First-principles data

r2SCAN meta-GGA predicts that SmTiGe (space group I4/mmm) has a number of 5d electrons per samarium atom in filled states of 2.2, an occupied Sm 5d band centre relative to E_F of -1.74 eV, a number of 3d electrons per titanium atom in filled states of 2.8, an occupied Ti 3d band centre relative to E_F of -1.41 eV, a number of 4s electrons per germanium atom in filled states of 1.4 and an occupied Ge 4s band centre relative to E_F of -8.45 eV.
r²SCAN+rVV10 gives SrV₂O₂F₈ (space group C2/m) a number of 3d electrons per vanadium atom in filled states of 2.7, a barycentre of the filled part of the V 3d band referenced to the valence band edge E_v of -2.80 eV, a number of 2p electrons per oxygen atom in filled states of 4.4, a barycentre of the filled part of the O 2p band referenced to the valence band edge E_v of -1.06 eV, a number of 2p electrons per fluorine atom in filled states of 5.6 and a barycentre of the filled part of the F 2p band referenced to the valence band edge E_v of -2.09 eV.